Calculated properties

Calculations on AgAs2Na5 in C2/m, #12 with DFT (r2SCAN) yield a V/N of 23.4 Å^3/atom.
Calculations on the (10-10) surface plane of Ga3N2P in P31m, #157 (thickness t = 5.1 Å) with hybrid DFT (HSE06) yield a VBM depth below vacuum of 6.23 eV.
Calculations on Ba3Au2Ge4 in C2/m with DFT (r2SCAN) yield a calculated E_gap of 0.00 eV.
With PBEsol+DMFT, we obtain for S substituting for N in Nb2WCN2 in P-6m2 (1 in 8) a largest long-lived d-shell local moment in the paramagnetic state of 0.071 μB and an instantaneous d-shell moment (maximum over sites) of 1.634 μB.
With DFT (r2SCAN), we obtain for the (11-20) surface plane of Cd2MgSe4Zn in P3m1, #156 (thickness t = 4.2 Å) a VBM depth below vacuum of 6.32 eV.
With PET-OMat-S (machine-learned potential), we obtain for the (110) surface plane of Ni5Si2 in Cccm, #66 (thickness t = 10.0 Å) a specific surface energy of 1.78 J/m^2.
In experiments on undoped Bi2Se3 (tetradymite, R-3m), the band gap is 0.27 eV (298 K). Calculations on neutral interstitial Cu in Bi2Se3 in P-1, #2 (30 atoms per supercell) with hybrid DFT (HSE06) yield a calculated width of the largest electronic gap close to EF of 1.382 eV and a calculated E_gap (HOMO-LUMO) of 0.000 eV.
With DFT (LDA), we obtain for a Sb-on-Zn substitution (site 2 of 2) in α-O4SiZn2 (1 out of 12) (remark: doubtful: differences from other cells or methods may come from unequal k-meshes, smearings or other settings) a largest atomic spin magnetic moment of 0.259 μB.
With hybrid DFT (HSE06), we obtain for Au substituting for Pt (site 1 of 2) in D024 TiPt3 in P63/mmc (8.33% Au) an electronic density of states near the Fermi level (within about 0.4 eV) of 0.311 states/eV per atom.
Calculations on a neutral vacant P site (site 3 of 3) in As3Ga7P3Sb in Cm, #8 (pure-element reservoirs, 42-atom supercell) with DFT-PBEsol (remark: doubtful: it relaxed to a cell whose proportions differ from the given one's by over 8%) yield a defect formation energy of 3.19 eV.
Calculations on a Ga-on-Cd substitution in AgCdCuSe4Si in I-4, #82 (1 out of 4) with DFT (LDA) yield a calculated E_gap (HOMO-LUMO) of 0.000 eV.
Calculations on the (100) surface of BaRh2GeP in I4mm (8.0 Å film) with r2SCAN+D3(BJ)-ATM+SOC yield a specific surface energy of 1.38 J/m^2.
With HLE16, we obtain for a S-on-Br substitution in Br2CuLi4N in Immm, #71 (1 out of 10) a total spin magnetic moment of the cell of 1.001 μB and a largest atomic spin magnetic moment of 0.163 μB.
Calculations on the (11-20) surface plane of AlBiS2 in R-3m, #166 (thickness t = 8.7 Å) with rev-vdW-DF2 yield a vacuum work function of 4.93 eV.
Calculations on a Te-on-Se substitution (next to 1 Cd and 3 Hg) in Cd7HgS6Se2 in P3m1, #156 (1 out of 6) with DFT (r2SCAN) yield a length of lattice vector a of 4.221 angstrom, a unit cell dimension c of 27.51 angstrom, a mean distance between the dopant and its 4 nearest neighbours of 2.781 angstrom and a relative change in volume per atom of 0.847 %.
Calculations on F2MnO6S2 in P-3, #147 with optB88-vdW yield a largest atomic spin magnetic moment of 4.518 μB.
Calculations on a neutral Mg-on-Sb antisite (8-fold site) in MgLaSb2 in P4/nmm (32-atom cell) with DFT (r2SCAN) yield an electronic density of states near the Fermi level (within about 0.4 eV) of 0.481 states/eV per atom.
With hybrid DFT (HSE06), we obtain for Co3Ni2Pt in C2/m, #12 a net magnetic moment μ of 1.35 μB per atom.
With DFT (r2SCAN), we obtain for the (0001) surface of Nb2W5 in R-3m (12.9 Å film) an electronic density of states near the Fermi level (within about 0.2 eV) of 0.633 states/eV per atom.
Calculations on Cs2F6Si in Fm-3m, #225 with DFT-PBEsol yield a calculated E_gap of 7.22 eV.
With DFT-PBEsol, we obtain for the (10-10) surface plane of Fe3Ga2Nb in P-3m1, #164 (thickness t = 10.7 Å) an average nearest-neighbor distance of 2.436 angstrom, a film thickness t from the outermost nuclear positions of 9.558 angstrom and a shortest interatomic distance d_min of 2.365 angstrom.
Calculations on AgBS2 in P21 with DFT (LDA) yield an effective mass of electrons of 1.42 m₀.
With BEEF-vdW, we obtain for the (100) surface of MnFe3 in I4/mmm (6.9 Å film) (remark: doubtful) a net magnetic moment μ of 1.53 μB per atom.
With PET-OMAD-S+D3(BJ) (machine-learned potential), we obtain for Cd substituting for Hg in HHgOF in P212121 (1 in 8) a substitution energy E_sub of -1.70 eV.
Calculations on the (110) surface plane of AlCuMnPt in F-43m, #216 (thickness t = 6.4 Å) with hybrid DFT (HSE06) (remark: doubtful: it includes the strain energy of another functional's geometry) yield a specific surface energy of 1.33 J/m^2.
As measured, FeSbTe (P21/c) has a density of 7.97 g/cm³ (arsenopyrite type, 298 K, X-ray density). Calculations on FeSbTe in P21/c, #14 with DFT-PBEsol yield a length of lattice vector a of 6.435 angstrom, a lattice parameter b of 6.283 angstrom, a unit cell dimension c of 6.465 angstrom, a calculated density of 8.553 g cm⁻³, an average nearest-neighbor distance of 2.499 angstrom and a conventional-cell β of 114.9 degrees.
Calculations on the (010) surface plane of Cu2La2O5 in Pbam, #55 (thickness t = 15.6 Å) with r2SCAN+D3(BJ) yield a vacuum work function of 4.05 eV.
With hybrid DFT (HSE06), we obtain for Ge2Zr3 in P4/mbm, #127 an electronic density of states near the Fermi level (within about 0.4 eV) of 0.584 states/eV per atom.
Experimentally, GeMg2 (Fm-3m) has a band gap of 0.54 eV (antifluorite, 298 K, indirect). Calculations on cubic GeMg2 with DFT-PBEsol (remark: doubtful: the gap is so narrow that the bands may be crossed or inverted) yield a calculated E_gap of 0.08 eV.
Calculations on the (100) surface of MnFe7 in I4/mmm (9.9 Å film) with BEEF-vdW (remark: doubtful: it includes the strain energy of another functional's geometry) yield a specific surface energy of 2.57 J/m^2.
With hybrid DFT (HSE06), we obtain for Ge3HfO8 in P2, #3 a strong optical absorption onset E_onset at 10 μm⁻¹ of 5.951 eV, a reflectance at 589 nm of 10.80 %, a refractive index at 589 nm of 1.979, a k at 589 nm of 0.000, a refractive index at 193 nm of 2.397 and a k at 193 nm of 0.243.
Calculations on BaFeNa2O8V2 in P-3m1, #164 with DFT (r2SCAN) yield a formation energy per atom of -2.55 eV per atom.